DFT results

Formula & Case & Method & Remark & Cl 2p3/2 XPS binding energy referred to the vacuum level of the surface before adsorption and calibrated to a single measured peak [eV] \\
\hline
amorphous HfO2 with 6.7 OH per nm² & Cl atom (bonded to Hf of the surface) of reacted Si(nPr)Cl3 (split into C3H7Cl2Si (on O) and Cl (on Hf)), coverage 0.84 per nm² & r²SCAN ΔSCF on r²SCAN+rVV10 geometries & its lab check passed, but had no case like this; one small patch, and a learned potential made the glass; other products may be lower & 202.77 \\